Calculated properties

elementary step CH₃C(CH₃)OH* + * → CH₃C(CH₂)OH* + H* on Cu(111)
functional: optB88-vdW//rev-vdW-DF2
remark: the same calculation in rev-vdW-DF2 missed its lab check
Ea from the adsorbed reactant: 0.51 eV

m-HfO₂ (space group P21/c) with substitutional Nb at 3.12% of cation sites and N at 1.56% of anion sites, stress-free, one quasi-random Hf31NbO63N cell
functional: r2SCAN+rVV10
mean Born effective charge on Nb atoms: 5.84 e
mean Born effective charge on Hf atoms: 5.16 e
mean Born effective charge on O atoms: -2.58 e
mean Born effective charge on N atoms: -3.13 e

wurtzite gallium nitride (P6₃mc, no. 186), H in an interstitial position, charge 0, spin 1/2, about C3v symmetry, nucleus: Ga with 4 N at 1.95 to 1.98 Å and 1 H at 2.05 Å, 2.05 Å from the atom with the most spin, mean of 3 alike
functional: hybrid DFT (HSE06)
remark: this charge is never the stable one; the isotropic part lacks core polarization
isotropic hyperfine parameter a(⁶⁹Ga): -80.0 MHz
b(⁶⁹Ga) (axial hf term, A∥ = a + 2b): 3.68 MHz

clean (110) surface of molybdenum, reaction Ru(tmm)(CO)3 → Ru(tmm)(CO)2* + CO* (Ru(tmm)(CO)3 = tricarbonyl(trimethylenemethane)ruthenium) at a full inhibitor layer of bis(dimethylamino)dimethylsilane (bound by SiMe2(NMe2)2 → SiC6H17N2* + ½ H2; 2.0 per nm²), 1.54 nm² cell
functional: r2SCAN+rVV10
remark: not checked against measurements; the inhibitors move aside, over an unknown barrier
reaction energy from the separated reactants to the adsorbed products: -2.87 eV

first intermediate in the aqueous cleavage of the Si-Ge bond of SiH(SiH3)2-GeH3 (a cluster model of SiGe) by water, 3 further explicit waters, in pure water, direct path with no adduct; at this point: with the bond broken and a new group on the center
functional: ωB97M-V/SMD//B3LYP-D4
Wiberg index of the scissile Si–Ge bond to the leaving group: 0.07
IAO charge on the central Si atom: 0.61 e
IAO-derived partial atomic charge on the Ge being displaced: -0.35 e
Wiberg bond order of the new Si–O bond: 0.63

stack of α-In2Se3-type Ga2Se3 (fourfold side down), α-In2Se3-type Ga2Se3 (fourfold side down) and α-In2Se3-type Ga2Se3 (fourfold side up) (bottom to top) in AbBcA BaAcB AcBbA stacking, sites lettered from the bottom, anions in capitals
functional: rev-vdW-DF2
remark: not checked against measurements; rough, as the gap is nearly or fully closed
⟨φ⟩_2 − ⟨φ⟩_1 (layer averages of the electrostatic potential at the atoms, numbered from the lowest layer): -849.9 mV
⟨φ⟩_3 − ⟨φ⟩_2 (layer averages of the electrostatic potential at the atoms, numbered from the lowest layer): 30.7 mV

low-density a-InGaZnO₄ (ρ = 4.75 g/cm³), O atom (bonded to 2 Ga and 1 Zn; 2.68 Å from the defect) at interstitial H (charge -1; as H on metal; nearest metals Ga at 1.7 Å, Zn at 1.8 Å, Ga at 3.1 Å, In at 3.4 Å and In at 3.5 Å)
functional: DFT (r2SCAN)
remark: such values missed their lab check; a learned potential made the glass; usually not the lowest form at this charge
¹⁷O C_Q: 2.76 MHz
η (EFG): 0.81

amorphous multicomponent oxide with In, Ga and Zn cations in a mole ratio of 2:1:2, In atom (neighbours O at 2.00, 2.06, 2.08 and 2.12 Å; nearest metal Ga at 3.15 Å; 2.1 Å from the defect) at an O vacancy (charge +2; the missing O was bonded to 3 In and 1 Zn; nearest metals In at 2.1 Å, Zn at 2.1 Å, In at 2.3 Å, In at 2.7 Å and In at 3.3 Å)
functional: LAK on r2SCAN geometries
remark: such values missed their lab check, which had only other elements; a learned potential made the glass
C_Q (e²qQ/h) of ¹¹⁵In: -293 MHz
η (EFG): 0.75